DFT results

Crystal; Case; Theory; Remark; Result
isolated Ge⁰–Hg⁰ atom pair; pair energy minus the sum of the isolated-atom energies, lowest state found; scalar-relativistic CCSD(T); not checked against measurements; "interatomic potential at 0.9 Å 342.0 eV; interatomic potential at 1 Å 215.8 eV; interatomic potential at 1.1 Å 135.3 eV; interatomic potential at 1.2 Å 85.34 eV; interatomic potential at 1.3 Å 54.25 eV; interatomic potential at 1.4 Å 34.66 eV"
isolated Ge⁰–Bi⁰ atom pair; pair energy minus the sum of the isolated-atom energies, lowest state found; scalar-relativistic LDA; not checked against measurements; "interatomic potential at 0.8 Å 588.1 eV; interatomic potential at 0.9 Å 359.2 eV; interatomic potential at 1 Å 221.3 eV"
isolated Mg⁰–Tc⁰ atom pair; pair energy minus the sum of the isolated-atom energies, lowest state found; scalar-relativistic LDA; not checked against measurements; "interatomic potential at 0.2 Å 9558.7 eV; interatomic potential at 0.25 Å 5871.4 eV; interatomic potential at 0.3 Å 3823.1 eV; interatomic potential at 0.35 Å 2628.1 eV; interatomic potential at 0.4 Å 1886.9 eV; interatomic potential at 0.45 Å 1381.8 eV"
isolated N⁰–Rh⁰ atom pair; pair energy minus the sum of the isolated-atom energies, lowest state found; scalar-relativistic Hartree-Fock; not checked against measurements; "interatomic potential at 0.45 Å 868.5 eV; interatomic potential at 0.5 Å 646.7 eV; interatomic potential at 0.6 Å 358.7 eV; interatomic potential at 0.7 Å 194.9 eV; interatomic potential at 0.8 Å 106.5 eV; interatomic potential at 0.9 Å 58.93 eV"
an isolated pair of neutral Cu and Re atoms; lowest electronic state found, relative to the separate atoms; scalar-relativistic LDA; "not checked against measurements; lacks spin-orbit coupling, which matters here"; "interatomic potential at 1 Å 146.6 eV; interatomic potential at 1.1 Å 88.91 eV; interatomic potential at 1.2 Å 54.26 eV; interatomic potential at 1.3 Å 33.31 eV; interatomic potential at 1.4 Å 20.22 eV; interatomic potential at 1.5 Å 12.01 eV"
an isolated pair of neutral O and Si atoms; lowest electronic state found, relative to the separate atoms; scalar-relativistic CCSD(T); not checked against measurements; "interatomic potential at 0.1 Å 8486.9 eV; interatomic potential at 0.125 Å 5961.4 eV; interatomic potential at 0.15 Å 4410.3 eV; interatomic potential at 0.2 Å 2666.6 eV; interatomic potential at 0.25 Å 1722.8 eV; interatomic potential at 0.3 Å 1149.1 eV"
an isolated pair of neutral Ga and Lu atoms; lowest electronic state found, relative to the separate atoms; scalar-relativistic CCSD(T); "not checked against measurements; less sure, as one determinant describes the pair poorly"; interatomic potential at 1.8 Å 5.928 eV
isolated Y⁰–Bi⁰ atom pair; pair energy minus the sum of the isolated-atom energies, lowest state found; scalar-relativistic CCSD(T); not checked against measurements; "interatomic potential at 0.5 Å 3783.1 eV; interatomic potential at 0.6 Å 2094.3 eV; interatomic potential at 0.7 Å 1238.8 eV; interatomic potential at 0.8 Å 751.3 eV; interatomic potential at 0.9 Å 466.9 eV; interatomic potential at 1 Å 300.1 eV"
isolated O⁰–V⁰ atom pair; pair energy minus the sum of the isolated-atom energies, lowest state found; scalar-relativistic Hartree-Fock; not checked against measurements; "interatomic potential at 0.125 Å 9202.0 eV; interatomic potential at 0.15 Å 6724.4 eV; interatomic potential at 0.2 Å 3876.8 eV; interatomic potential at 0.25 Å 2406.6 eV; interatomic potential at 0.3 Å 1592.1 eV; interatomic potential at 0.35 Å 1111.9 eV"
isolated H⁰–Ag⁰ atom pair; pair energy minus the sum of the isolated-atom energies, lowest state found; scalar-relativistic r²SCAN; not checked against measurements; "interatomic potential at 0.6 Å 56.40 eV; interatomic potential at 0.7 Å 30.98 eV; interatomic potential at 0.8 Å 17.07 eV; interatomic potential at 0.9 Å 9.034 eV; interatomic potential at 1 Å 4.225 eV; interatomic potential at 1.1 Å 1.300 eV"
isolated S⁰–Se⁰ atom pair; pair energy minus the sum of the isolated-atom energies, lowest state found; scalar-relativistic CCSD(T); not checked against measurements; "interatomic potential at 0.4 Å 1980.9 eV; interatomic potential at 0.45 Å 1465.4 eV; interatomic potential at 0.5 Å 1093.4 eV; interatomic potential at 0.6 Å 602.9 eV; interatomic potential at 0.7 Å 353.9 eV; interatomic potential at 0.8 Å 222.4 eV"
isolated F⁰–Si⁰ atom pair; pair energy minus the sum of the isolated-atom energies, lowest state found; scalar-relativistic LDA; not checked against measurements; "interatomic potential at 0.35 Å 854.3 eV; interatomic potential at 0.4 Å 603.2 eV; interatomic potential at 0.45 Å 439.8 eV; interatomic potential at 0.5 Å 330.7 eV; interatomic potential at 0.6 Å 203.6 eV; interatomic potential at 0.7 Å 128.7 eV"